Crystal	Space group	System	Method	Remark	Result
Cs3 Ir1 O4	I4/mmm	substitutional sulfur on the oxygen site, 1 in 16	DFT-PBEsol	-	cell spin magnetic moment 8 μB; max. atomic spin moment m$_s$ 0.739 μB
Ba1 Co1 Si1	P4/nmm	neutral barium self-interstitial, 24-atom cell	TM	doubtful	cell spin magnetic moment 0.011 μB
AgInGeS4	I-4	Pb substituting for In, 1 in 5	DFT (r2SCAN)	-	cell spin magnetic moment 1 μB; max. atomic spin moment m$_s$ 0.140 μB
Au2 Ba5 O8	I4/mmm	neutral oxygen self-interstitial, 30-atom cell	mBEEF	doubtful: the moment doesn't fit the electron count, so bands are partly filled on this k-mesh	cell spin magnetic moment 1.796 μB; max. atomic spin moment m$_s$ 0.685 μB